Q: What does HSE06 on r²SCAN geometries give for an In atom (bonded to 6 O at 2.08 to 2.65 Å) in amorphous In-Ga-Zn-O (In:Ga:Zn = 3:2:1) (quenched sample no. 6, free of defects) (remark: such values missed their lab check, which had only other elements; a learned potential made the glass; the sign means little, as η is near 1)?
A: The C_Q (e²qQ/h) of ¹¹⁵In is 145 MHz.